Computed values

In3Al2B2N7 (I4mm), at 6 GPa
functional: v2-sregTM
density of states within about 0.4 eV of the Fermi energy: 0.108 states/eV per atom